Simulation summary

Calculations on the Sn2Mn(101) surface (space group I4/mcm) (film thickness 8.2 Å) with r2SCAN (remark: doubtful: it includes the strain energy of another functional's geometry) yield a surface energy of 0.63 J m-2. With PBE, we obtain for the neutral H interstitial in TaHfN2 (space group P-6m2) (36-atom host supercell) a D(E) averaged from about 0.4 eV below to about 0.4 eV above E_F of 0.312 states/eV per atom. Calculations on the Hf2P2S(10-11) surface (space group P-3m1) (film thickness 6.2 Å) with HSE06@PBE yield an EA of 2.96 eV. With HSE06@PBE, we obtain for the ordered Cd0.5Zn0.5Te(11-20) surface (space group P3m1) (film thickness 6.8 Å) an EA of 3.37 eV. With r2SCAN+rVV10, we obtain for SnCdCu2Te2S2 (space group Fmm2) a mean atomic volume of 25.1 A^3/atom. With rev-vdW-DF2, we obtain for a 2D sheet of Ge2SbBiS5 (space group P3m1) (1L) an average nearest-neighbor distance of 2.709 Å, a thickness excluding van der Waals radii of 12.88 Å and a lattice parameter a of 3.906 Å. With PBEsol, we obtain for the β-SnTe(001) surface (film thickness 15.7 Å) an ionisation energy of 4.12 eV. With PBEsol, we obtain for the (110) surface of Cs2SnBr2I4 (space group Imm2) (19.8 Å film) a surface energy of 0.06 J m-2. Calculations on a neutral C-on-Si antisite defect (site 1 of 2) in 4H-SiC (C-rich case, periodic cell with 32 atoms) with PBE yield a formation energy of 3.26 eV. Calculations on the KSbS2(001) surface (space group C2/c) (film thickness 11.9 Å) with MACE-MPA-0 (machine-learned potential) yield a surface energy of 0.11 J m-2. With PBE, we obtain for the CuPt-ordered In0.5Ga0.5Sb(11-20) surface (film thickness 6.8 Å) an average nearest-neighbor distance of 2.735 Å, a slab thickness d between the centres of the outermost atoms of 5.247 Å and a shortest interatomic distance of 2.674 Å. With PBEsol+D3(BJ), we obtain for the InAgSe2(100) surface (space group P4/nmm) (film thickness 3.9 Å) a WF of 4.21 eV.